Calculated properties

Calculations on Ag₁₂BiIn₃ in No. 229 with r2SCAN yield a volume of 18.9 Å³/atom.
Calculations on CuIn₃Sr in No. 107 with r2SCAN+D3(BJ)+SOC yield an E_f of -0.39 eV per atom.
Calculations on Br₂I₂Li₂Zn in No. 1 with HSE06 yield a lowest zone-center optical phonon frequency (negative if imaginary) of 47.39 1/cm.
With MACE-MPA-0 (machine-learned potential), we obtain for Li₅O₄Ru in No. 12 a VRH shear modulus G of 37.57 GPa, an isotropic Young's modulus in the Voigt–Reuss–Hill (VRH) scheme of 96.50 GPa, an isotropic Poisson ratio (VRH) of 0.284, a longitudinal wave velocity of the polycrystalline aggregate of 6.335 km s⁻¹, a S-wave velocity of the polycrystalline material of 3.477 km s⁻¹ and a θD from elastic constants of 524.1 K.
With SevenNet-0 (machine-learned potential), we obtain for Mo₆Nb₅Ta in No. 71 a bulk modulus B of 226 GPa.
Calculations on CaMgSi₂Zn in No. 119 with LDA yield an E_f of -0.34 eV per atom.
With RPA@r2SCAN, we obtain for Cd₃Cu₂O₅ in No. 71 an E_f of -0.91 eV per atom.
With rSCAN, we obtain for NO₂PbV in No. 123 a volume of 11.5 Å³/atom.
Calculations on UAsS in I4/mmm with r2SCAN (remark: doubtful: it includes the strain energy of another functional's geometry) yield an E_f of -1.38 eV per atom.
Calculations on MoTa₇ in No. 123 (+2% biaxial strain in the (001) plane) with PBEsol yield a density of electronic states g(E) within roughly 0.2 eV on either side of the Fermi level of 1.241 states/eV per atom and a half-trace of the in-plane stress tensor (compression negative) of 4.968 GPa.
Calculations on U3O8 in P-62m with SevenNet-0 (machine-learned potential) (remark: without LO-TO splitting) yield a maximum zone-center phonon frequency (no LO-TO splitting) of 525 1/cm.
With SevenNet-l3i5 (machine-learned potential), we obtain for MnNi₆Sn in No. 123 a VRH shear modulus G of 63.65 GPa, an isotropic Young's modulus in the Voigt–Reuss–Hill (VRH) scheme of 169.8 GPa, an elastic constant C11 of 226.4 GPa, an elastic constant C12 of 135.3 GPa, an elastic constant C13 of 146.6 GPa and an elastic constant C33 of 225.2 GPa.
With PET-OMAD-S (machine-learned potential), we obtain for Hf₄MnRh₃ in No. 123 (+2.4% uniaxial strain along [110]) an E(ε) − E(0) of 4.646 meV atom⁻¹ and a uniaxial tensile stress (negative in compression) of 3.871 GPa.
With vdW-DF2, we obtain for Hf₂OSn in No. 43 (at 4 GPa) a density of electronic states g(E) within roughly 0.2 eV on either side of the Fermi level of 0.284 states/eV per atom.
With PET-OMat-S (machine-learned potential), we obtain for Al₆CoCu in No. 187 a lowest zone-center optical phonon frequency (negative if imaginary) of -91.52 1/cm.
With vdW-DF-C09, we obtain for AlPt₈ in No. 139 (-2% uniaxial strain along [001]) a density of electronic states g(E) within roughly 0.2 eV on either side of the Fermi level of 0.916 states/eV per atom, an E(ε) − E(0) of 2.532 meV atom⁻¹ and a uniaxial tensile stress (negative in compression) of -2.414 GPa.